Crystal, System, Method, Remark, Isotropic ¹⁷O hyperfine coupling a [MHz], Axial ¹⁷O hyperfine coupling b (A∥ = a + 2b) [MHz], Quadrupole coupling eQVzz/h of ¹⁷O [MHz], Net spin on the atom (in its Voronoi cell) [electrons]
rutile SnO2, "C-on-O substitution, charge +3, spin 1/2, about C1 symmetry, nucleus: O with 1 C at 1.37 Å and 2 Sn at 2.12 to 2.17 Å, 1.37 Å from the atom with the most spin", DD-PBE0 on HSE06 geometries, "this charge is never the stable one; a lower, rearranged state exists", -19.6, -28.2, -6.95, 0.153